First-principles data

compound & case & method & remark & result \\
\hline
gaseous InEtCl2 & name: dichloro(ethyl)indium & ωB97M-V//ωB97X-D3(BJ) & - & In 5p share of the extra electron's orbital in the relaxed anion 33 %; In 5s share of the extra electron's orbital in the relaxed anion 29 %; Cl 3p share of the extra electron's orbital in the relaxed anion 14 %; C 2p share of the extra electron's orbital in the relaxed anion 13 %; share of the extra electron's orbital in the relaxed anion that lies outside the free atoms' occupied shells 7 %; root-mean-square radius of the extra electron's orbital in the relaxed anion 2.2 Å \\
Ge at the coincidence interface of Mo(001) with TiN(001) & one solute atom per 0.79 nm², matched at 8:9 surface cells, rotated by 45°, TiN strained by -0.7% and -0.7% & RPBE & the same calculation in r2SCAN missed its lab check; an idealized interface, with no sites tried inside the TiN & Rice-Wang change in the work of separation per solute atom (negative if embrittling) (solute on the TiN fracture surface) 2.19 eV \\
gaseous HfF2(OH) & name: difluoro(hydroxo)hafnium & binary-encounter-Bethe (BEB) theory on Hartree-Fock orbitals with an ωB97M-V threshold & not checked against measurements; Hartree-Fock's electronic state may differ from DFT's & total electron-impact ionization cross section at 8 eV 0.0416 Å²; total electron-impact ionization cross section at 10 eV 0.345 Å²; total electron-impact ionization cross section at 12 eV 0.613 Å²; total electron-impact ionization cross section at 15 eV 0.980 Å²; total electron-impact ionization cross section at 20 eV 2.09 Å²; total electron-impact ionization cross section at 30 eV 4.25 Å² \\
the reaction CH3C(C)CHC(CH)CH3* + O* → CH3C(CH)CHC(C)CH2* + OH* on Ru(10-15) & - & harmonic transition-state theory on r2SCAN+rVV10//rev-vdW-DF2 & the same calculation in rev-vdW-DF2 missed its lab check on barriers & log10 of the forward rate constant in s⁻¹ (200 °C, per site at unit coverages) -1.9; log10 of the forward rate constant in s⁻¹ (300 °C, per site at unit coverages) 0.7; log10 of the forward rate constant in s⁻¹ (400 °C, per site at unit coverages) 2.5; log10 of the backward rate constant in s⁻¹ (300 °C, per site at unit coverages) 2.4 \\
oxidative addition MoCl4(g) + H2(g) → MoH2Cl4(g) & - & transition-state theory with Eckart tunneling on r2SCAN-D4//ωB97X-D3(BJ) & the same calculation in ωB97M-V missed its lab check on rates; part of the path wasn't followed, so the barrier may be higher; needs a change of spin, so may be far slower; may be far slower at low pressure & log10 of the rate constant in cm³ molecule⁻¹ s⁻¹ (100 °C, singlet path, high-pressure limit) -38.0; log10 of the rate constant in cm³ molecule⁻¹ s⁻¹ (200 °C, singlet path, high-pressure limit) -32.5; log10 of the rate constant in cm³ molecule⁻¹ s⁻¹ (300 °C, singlet path, high-pressure limit) -28.9; log10 of the rate constant in cm³ molecule⁻¹ s⁻¹ (400 °C, singlet path, high-pressure limit) -26.3 \\
Hf0.5Zr0.5O2:Pb (Pca2₁, 3.12% cation-site substitution, 1.56% of O sites vacant for charge balance) & stress-free, one quasi-random Zr16Hf15PbO63 cell, uniform polarization reversal with the polar and spacer layers swapping roles & PBEsol & the same calculation in r2SCAN+rVV10 missed its lab check; another path to the same state is lower; real films switch at far lower fields & intrinsic coercive field from the path's steepest slope (forward) 15.5 MV/cm; intrinsic coercive field from the path's steepest slope (backward) 13.2 MV/cm \\
Si dangling-bond defect backed by Ge, O and Si, one each, near the interface of HfO2/SiO2 on Si0.5Ge0.5(001) strained to Si & 0.4 Å into the Si0.5Ge0.5 from interface 4, the lower (001) face of Si0.5Ge0.5 against SiO2, total charge 0, reaction: Si-H → bare Si + H in a nearby bond & HSE06 + transition-state theory with a kT/h prefactor & one path at one site in one model; the bonds that change differ from those named; this method missed its lab check & log10 of the zero-point-corrected forward rate per second (at 125 °C) -22.2; log10 of the zero-point-corrected forward rate per second (at 400 °C) -7.6; log10 of the zero-point-corrected reverse rate per second (at 125 °C) 1.1; log10 of the zero-point-corrected reverse rate per second (at 400 °C) 6.2 \\
the gas-phase dissociative ionization e⁻ + PMe2(SMe) → PMe2 + SMe⁺ + 2 e⁻ & - & CCSD(T)//ωB97X-D3(BJ) & not checked against measurements & thermochemical threshold energy at 0 K 12.07 eV \\